First-principles data

crystal  space group  system  method  remark  result
gas-phase dissociative ionization e⁻ + SbEtCl2 → SbEtCl + Cl⁺ + 2 e⁻  -  -  r2SCAN-D4//ωB97X-D3(BJ)  not checked against measurements  thermochemical threshold energy at 0 K 16.51 eV
silicon-I  -  Sn–vacancy pair, net spin 1 μB at charge -1 and 0 μB at charge -2  HSE06 + one-dimensional multiphonon theory  it has rearranged away from the named sites; other routes probably dominate; such values missed their lab check badly, and real capture can be far faster  direct multiphonon capture cross-section at 300 K (electron capture at charge -1) 4e-18 cm²; direct multiphonon capture cross-section at 150 K (electron capture at charge -1) 5.9e-19 cm²; direct multiphonon capture cross-section at 450 K (electron capture at charge -1) 1.1e-17 cm²; direct multiphonon capture coefficient at 300 K (electron capture at charge -1) 8.4e-11 cm³/s; activation energy of the capture cross-section near 300 K (electron capture at charge -1) 0.07 eV
Cu2O(100) with 5.6 bridging OH/nm² (model of native copper oxide)  -  bis(ethylcyclopentadienyl)ruthenium adsorbed on a full inhibitor layer of butanethiol (bound by BuSH + OH* → C4H9S* + H2O; 5.6 per nm²), less one molecule per cell,, 1.43 nm² cell, gas at 10 Pa  transition-state theory on HSE06-D3(BJ)//r2SCAN+rVV10  not checked against measurements; with estimated vibrations  log10 of the equilibrium fractional coverage by the intact molecule, ignoring reactions (250 °C) -8.7
α-AlF3(01-12) with one added AlF3 unit  -  ligand transfer F* + Al(CH3)3 → CH3* + AlF(CH3)2, which hands CH3 to the added Al atom (originally bonded to 5 F), 1.92 nm² cell  transition-state theory on rev-vdW-DF2//r2SCAN+rVV10  r2SCAN+rVV10 missed its lab check on barriers; a higher saddle may lie on the way; much of the barrier may be the way back from a partly reacted state; the barrier may be largely the molecule's release from another site; the products lie above the transition state  log10 of the rate of crossing the barrier in s⁻¹ (from the gas at 1 Torr, per free site, 350 °C) 1.3; log10 of the rate constant of crossing the barrier in s⁻¹ (from the adsorbed state, 150 °C) -1.7; log10 of the rate constant of crossing the barrier in s⁻¹ (from the adsorbed state, 250 °C) 1.4; log10 of the rate constant of crossing the barrier in s⁻¹ (from the adsorbed state, 350 °C) 3.5
zinc-blende GaAs  F-43m  interstitial C, charge 0, spin 1, about Cs symmetry, nucleus: As with 1 C at 1.84 Å and 2 Ga at 2.41 Å, 1.84 Å from the atom with the most spin  r2SCAN on HSE06 geometries  the isotropic part lacks core polarization; in a test radical the isotropic part was over 25% off the all-electron value  isotropic ⁷⁵As hyperfine coupling a 33.4 MHz; axial ⁷⁵As hyperfine coupling b (A∥ = a + 2b) 107 MHz
SiH2Cl2* → SiH2Cl* + Cl* on Co-precovered Co/Si-terminated CoSi(100) (20.5 Co/nm²)  -  1.17 nm² cell  RPBE//rev-vdW-DF2  it may split as it lands; the saddle is mainly another motion than the bond's breaking; further bonds break past the saddle; the reactant is unbound in this method, so this means little  activation barrier from the adsorbed reactant 0.06 eV
NH3* + Cl* → NH2* + HCl* on W(110)  -  -  harmonic transition-state theory on RPBE//rev-vdW-DF2  only an estimate, as no saddle converged  log10 of the forward rate constant in s⁻¹ (200 °C, per site at unit coverages) -5.2; log10 of the forward rate constant in s⁻¹ (300 °C, per site at unit coverages) -2.1; log10 of the forward rate constant in s⁻¹ (400 °C, per site at unit coverages) 0.0; log10 of the backward rate constant in s⁻¹ (300 °C, per site at unit coverages) 9.1
gaseous SbF2Cl  -  name: chlorodifluoroantimony  CCSD(T)//ωB97X-D3(BJ)  not checked against measurements  vertical ionization energy 11.54 eV; adiabatic ionization energy 11.23 eV; vertical electron affinity 0.20 eV; adiabatic electron affinity 1.34 eV; anion vertical detachment energy 3.23 eV
Ni (100) surface, no adsorbates  -  0.96 nm² cell  RPBE//r2SCAN+rVV10  -  work function 4.78 eV
anatase TiO2  -  (101) film at -0.5% biaxial strain, space group C2/m, the ideal anatase cell's axes, single domain at 0 K and fixed strain  DFT-PBEsol  the same calculation in r2SCAN+rVV10 missed its lab check  permittivity between fields of ±1 MV/cm (normal to the film) 61.2; polarization induced by 1 MV/cm (normal to the film) 5.33 μC/cm²; energy density stored at 1 MV/cm (normal to the film) 2.64 J/cm³
alpha-quartz silica  -  complex of P replacing Si and interstitial O, charge 0, spin 1/2, about C2 symmetry, nucleus: O with 1 P at 1.57 Å, part of the defect and with the most spin  PBEsol on HSE06 geometries  -  isotropic ¹⁷O hyperfine coupling a -18.5 MHz; axial ¹⁷O hyperfine coupling b (A∥ = a + 2b) -109 MHz; quadrupole coupling eQVzz/h of ¹⁷O -7.92 MHz; net spin on the atom (in its Voronoi cell) 0.690 electrons
copper  Fm-3m  V substituting for Cu at an intrinsic stacking fault (ISF) on (111)  DFT-r2SCAN  this method missed its lab check  change in the fault energy per 1% of sites (estimated for a dilute random solution) 0.4 mJ/m²
gas-phase reaction IrCp(CO)(N2) → IrCp(N2) + CO  -  -  a collision-limit estimate on CCSD(T)//PBE0-D3(BJ)  not checked against measurements  log10 of an upper bound on the high-pressure rate constant in s⁻¹ (200 °C) -11.2; log10 of an upper bound on the high-pressure rate constant in s⁻¹ (300 °C) -6.0; log10 of an upper bound on the high-pressure rate constant in s⁻¹ (400 °C) -2.4
Si-doped polar orthorhombic ZrO2 (Pca2₁) with Si on 3.12% of cation sites  -  stress-free, one quasi-random Zr31SiO64 cell, uniform polarization reversal through the tetragonal structure  DFT (LDA)  the same calculation in r2SCAN+rVV10 missed its lab check; real films switch at far lower fields  intrinsic coercive field from the path's steepest slope (forward) 11.2 MV/cm; intrinsic coercive field from the path's steepest slope (backward) 11.1 MV/cm
vanadium disilicide  P6222  Si lattice sites left vacant at random, 3.2 per 100 lattice sites, or 5% of the Si sites  DFT-PBEsol  -  density 4.67 g/cm³; volume change from the perfect crystal with as many sites (uncertain by 0.5 points or more) -0.7 %
dangling bond of N3≡Ga• type near the Al0.25Ga0.75N(0001)/Al2O3 interface  -  0.9 Å into the Al0.25Ga0.75N from interface 1, the Ga face, (0001), of Al0.25Ga0.75N against Al2O3, total charge 0, reaction: Ga-H + H′2 → Ga-H′ + HH′  DFT-r2SCAN  one path at one site in one model; not checked against measurements  forward barrier 1.11 eV; reverse barrier 1.47 eV; reaction energy (final less initial state) -0.36 eV